formula & case & functional & remark & log10 of the surface reaction rate constant in s⁻¹, starting from the adsorbed state, at 100 °C & log10 of the surface reaction rate constant in s⁻¹, starting from the adsorbed state, at 200 °C & log10 of the surface reaction rate constant in s⁻¹, starting from the adsorbed state, at 300 °C & log10 of the surface reaction rate constant in s⁻¹, starting from the adsorbed state, at 400 °C \\
\hline
adsorbate-free monoclinic HfO2(-111) & reaction WCl5 → WCl4* + Cl* (dissociative adsorption), 1.31 nm² supercell & transition-state theory on rev-vdW-DF2//r2SCAN+rVV10 & r2SCAN+rVV10 missed its lab check on barriers & 6.8 & 8.0 & 8.8 & 9.4 \\